Simulation summary

Crystal & Functional & Remark & Result \\
\hline
single Pd adatom at a close-packed step on the Ag(100) surface & transition-state theory on PBEsol with r2SCAN+rVV10's prefactor & the same calculation in r2SCAN+rVV10 missed its lab check on barriers & rate per path of hopping on the terrace (25 °C) 0.0059 s⁻¹; rate per path of hopping on the terrace (100 °C) 5.3 s⁻¹; rate per path of hopping on the terrace (250 °C) 12000 s⁻¹; rate per path of hopping on the terrace (400 °C) 910000 s⁻¹ \\
a single Bi adatom at an A step (with a square microfacet) of Au(111) & transition-state theory on RPBE with r2SCAN+rVV10's prefactor & the same calculation in r2SCAN+rVV10 missed its lab check on barriers; only a scale, as the barrier is under 3 kT & rate per path of hopping on the terrace (250 °C) 1.2e+11 s⁻¹; rate per path of hopping on the terrace (400 °C) 2.2e+11 s⁻¹ \\
a single Ni adatom at a B step (with a triangular microfacet) of Pd(111) & transition-state theory on PBEsol & the same calculation in r2SCAN+rVV10 missed its lab check on barriers; only a scale, as the barrier is under 3 kT & rate per path of hopping on the terrace (400 °C) 2.1e+11 s⁻¹ \\
a single Ir adatom at a B step (with a triangular microfacet) of Hf(0001) & transition-state theory on PBEsol & the same calculation in r2SCAN+rVV10 missed its lab check on barriers; the adatom is metastable, as it's lower once it enters or rearranges the surface & rate per path of hopping on the terrace (25 °C) 4.1e+06 s⁻¹; rate per path of hopping on the terrace (100 °C) 6e+07 s⁻¹; rate per path of hopping on the terrace (250 °C) 1.3e+09 s⁻¹; rate per path of hopping on the terrace (400 °C) 6.9e+09 s⁻¹ \\
single hafnium adatom at an A-type step, with its square microfacet, on Co(0001) & transition-state theory on r2SCAN+rVV10 with RPBE's prefactor & this method missed its lab check on barriers & rate per path of hopping on the terrace (25 °C) 6.7e+09 s⁻¹; rate per path of hopping on the terrace (100 °C) 2e+10 s⁻¹; rate per path of hopping on the terrace (250 °C) 6.9e+10 s⁻¹ \\
single cobalt adatom at an A-type step, with its square microfacet, on Ir(111) & transition-state theory on PBEsol with r2SCAN+rVV10's prefactor & the same calculation in r2SCAN+rVV10 missed its lab check on barriers & rate per path of hopping on the terrace (25 °C) 2.4e+07 s⁻¹; rate per path of hopping on the terrace (100 °C) 2.5e+08 s⁻¹; rate per path of hopping on the terrace (250 °C) 3.4e+09 s⁻¹; rate per path of hopping on the terrace (400 °C) 1.5e+10 s⁻¹ \\
a single Pt adatom at an A step (with a square microfacet) of Ni(111) & transition-state theory on r2SCAN+rVV10 with RPBE's prefactor & this method missed its lab check on barriers; only a scale, as the barrier is under 3 kT & rate per path of hopping on the terrace (250 °C) 8.3e+10 s⁻¹; rate per path of hopping on the terrace (400 °C) 1.6e+11 s⁻¹ \\
a single Zn adatom at an A step (with a square microfacet) of Rh(111) & transition-state theory on RPBE with PBEsol's prefactor & the same calculation in r2SCAN+rVV10 missed its lab check on barriers & rate per path of hopping on the terrace (25 °C) 6e+10 s⁻¹ \\